Computed values

Calculations on a 2D sheet of HfZrS4 [C2/m] (1 layer) with r²SCAN+D3(BJ) yield a cleavage energy of 0.33 J/m^2.
Calculations on a 2D sheet of Sn2SSe3 [Pc] (2 layers) with PET-OMat-S+D3(BJ) (machine-learned potential) yield a cleavage energy of 0.37 J/m^2.
With r²SCAN+D3(BJ), we obtain for a 2D sheet of Hf3SSe5 [Cm] (2 layers) a cleavage energy of 0.35 J/m^2.
With PET-MAD-S 1.6+D3(BJ) (machine-learned potential), we obtain for a 2D sheet of WMoS4 [Pmma] (4 layers) a cleavage energy of 0.52 J/m^2.
With rev-vdW-DF2, we obtain for a 2D sheet of carbon [Fmmm] (1 layer) a cleavage energy of 0.36 J/m^2.
Calculations on a 2D sheet of MgP2SnS6 [C2] (1 layer) with r²SCAN+rVV10 yield a cleavage energy of 0.23 J/m^2.
Calculations on a 2D sheet of rhombohedral indium monoselenide (3 layers) with PBE+D3(BJ) yield a cleavage energy of 0.31 J/m^2.
With PBE+D3(BJ), we obtain for a 2D sheet of Ta2Se5 [Pmmn] (1 layer) a cleavage energy of 0.29 J/m^2.
With PBE+D3(BJ), we obtain for a 2D sheet of CdI2-type magnesium iodide [P-3m1] (2 layers) a cleavage energy of 0.22 J/m^2.
Calculations on a 2D sheet of bulk Janus 3R-MoSSe (4 layers) with PET-OMat-S+D3(BJ) (machine-learned potential) yield a cleavage energy of 0.56 J/m^2.
Calculations on a 2D sheet of AuAlSe2 [Pmn2_1] (2 layers) with PBE+D3(BJ) yield a cleavage energy of 0.43 J/m^2.
With MACE-MPA-0+D3(BJ) (machine-learned potential), we obtain for a 2D sheet of Al2SeS [R3m] (2 layers) a cleavage energy of 0.16 J/m^2.
With PBE+D3(BJ), we obtain for a 2D sheet of indium monotelluride [P6_3/mmc] (3 layers) a cleavage energy of 0.30 J/m^2.
Calculations on a 2D sheet of BiSbTe3 [R3m] (3 layers) with PET-OMat-S+D3(BJ) (machine-learned potential) yield a cleavage energy of 0.40 J/m^2.
Calculations on a 2D sheet of CdP2SnS6 [R-3] (2 layers) with PET-OMAD-S (machine-learned potential) (remark: doubtful: it includes the strain energy of another functional's geometry) yield a cleavage energy of 0.03 J/m^2.
Calculations on a 2D sheet of VSSe [P3m1] (2 layers) with PBE+D3(BJ) yield a cleavage energy of 0.58 J/m^2.
With PBE+D3(BJ), we obtain for a 2D sheet of In4TeSe2S [Pm] (1 layer) a cleavage energy of 0.28 J/m^2.
With PET-OMat-S+D3(BJ) (machine-learned potential), we obtain for a sheet of WMoS2Se2 [Cm] (1 layer) a cleavage energy of 0.51 J/m^2.
Calculations on a 2D sheet of Ga2SeS [R3m] (3 layers) with SevenNet-0+D3(BJ) (machine-learned potential) yield a cleavage energy of 0.31 J/m^2.
Calculations on a 2D sheet of tantalum diselenide [P6_3/mmc] (1 layer) with optB88-vdW yield a cleavage energy of 0.42 J/m^2.
Calculations on a 2D sheet of Ga2Te2ClI [P2/m] (2 layers) with PBE+D3(BJ) yield a cleavage energy of 0.24 J/m^2.
Calculations on a 2D sheet of romarchite (tin monoxide) (3 layers) with optB88-vdW yield a cleavage energy of 0.48 J/m^2.
With PET-OMAD-S+D3(BJ) (machine-learned potential), we obtain for a 2D sheet of MoSeTe [R3m] (1 layer) a cleavage energy of 0.99 J/m^2.
With optB86b-vdW, we obtain for a 2D sheet of HfSeTe [P3m1] (3 layers) a cleavage energy of 0.39 J/m^2.
Calculations on a 2D sheet of 2H-tin disulfide [P-3m1] (3 layers) with PBE+D3 yield a cleavage energy of 0.34 J/m^2.
With PBE+D3(BJ), we obtain for a 2D sheet of InSbTe3 [R3m] (1 layer) a cleavage energy of 0.47 J/m^2.
With PBE+D3(BJ), we obtain for a 2D sheet of Bi2Sb4Se2Te7 [Cm] (2 layers) a cleavage energy of 0.44 J/m^2.
Calculations on a sheet of GaSe [P-6m2] (4 layers) with PBE+D3(BJ) yield a cleavage energy of 0.30 J/m^2.
With rev-vdW-DF2, we obtain for a sheet of TiSnTaS6 [R3] (2 layers) a cleavage energy of 0.35 J/m^2.
With PET-OMat-S+D3(BJ) (machine-learned potential), we obtain for a 2D sheet of ScSbSe2Te [R3m] (2 layers) a cleavage energy of 0.42 J/m^2.
With PBE, we obtain for a 2D sheet of platinum disulfide [P-3m1] (2 layers) (remark: doubtful: it includes the strain energy of another functional's geometry) a cleavage energy of -0.15 J/m^2.
With PBE+D3, we obtain for a sheet of HAlO2 [Cmc21] (3 layers) a cleavage energy of 1.17 J/m^2.